Simulation summary

With HSE06@PBE, we obtain for Ge1 O6 Si1 Sn1 (P1) a theoretical widest gap in the density of states around E$_F$ of 4.916 eV and a theoretical occupied-unoccupied gap of 4.916 eV.

With DFT (PBE), we obtain for Ag1 Bi2 Ir1 Lu2 (R3m) a density of electronic states g(E) within roughly 0.4 eV on either side of the Fermi level of 0.127 states/eV per atom.

Calculations on As substituting for Pb in In4Sn3Pb (I-42m) (1 in 4) with DFT (LDA) yield a density of electronic states g(E) within roughly 0.4 eV on either side of the Fermi level of 0.516 states/eV per atom.

Calculations on a (11$\bar{2}$0) slab of Ca1 F6 Sr2 (P$\bar{3}$m1) (5.9 Å thick film) with DFT (LDA) yield a surface formation energy of 0.74 J/m^2.